Calculated properties

A lutetium substitutional on lanthanum (LuLa) (12-fold site) in La5Ag2Sn (space group I4/mcm, #140) (substituted fraction x = 1/20) was studied in PBEsol, where its substitution energy equals 0.13 eV.
Within PBEsol, a mercury substitutional on indium (HgIn) (site 1 of 2) in Pd3InAs (space group P1, #1) (substituted fraction x = 1/6) is found to have a substitution energy of 0.82 eV.